Calculated properties

* second intermediate formed during Si–N scission of the Si3N4 model cluster SiF3-N(SiH3)2 by OH⁻ in water, 4 further explicit waters, etchant at 1 mol/L, associative path; at this point: adduct: ωB97M-V/SMD//B3LYP-D4 Si(central)–N(leaving) Wiberg index 0.70, IAO-derived charge of the silicon center 1.94 e, IAO charge on the leaving N -1.33 e, WBI(Si–O, new bond) 0.71
* third intermediate in the aqueous cleavage of the Si-N bond of Si(OSiH3)(NH2)2-NHSiH3 (a cluster model of silicon oxynitride) by HF2⁻ with NH4⁺, 3 further explicit waters, etchant at 1 mol/L, its parts already together, associative path; at this point: adduct: ωB97M-V/SMD//B3LYP-D4 Si(central)–N(leaving) Wiberg index 0.63, IAO-derived charge of the silicon center 1.83 e, IAO charge on the leaving N -1.17 e
* second transition-state structure of F⁻-induced Si-N bond rupture in aqueous SiF3-NHSiH3 (Si₃N₄ cluster), 4 further explicit waters, etchant at 1 mol/L, associative path; at this point: Si-O forms: ωB97M-V/SMD//B3LYP-D4 Si(central)–N(leaving) Wiberg index 0.72, IAO-derived charge of the silicon center 1.97 e, IAO charge on the leaving N -1.20 e, WBI of the forming Si–O bond 0.14
* the third transition state in the aqueous cleavage of the Si-N bond of Si(OH)3-NHSiH3 (a cluster model of silicon nitride) by acid hydrolysis with H3O⁺, 4 further explicit waters, etchant at 1 mol/L, associative path; at this point: Si-N breaks: ωB97M-V/SMD//B3LYP-D4 Si(central)–N(leaving) Wiberg index 0.23, IAO-derived charge of the silicon center 1.90 e, IAO charge on the leaving N -0.97 e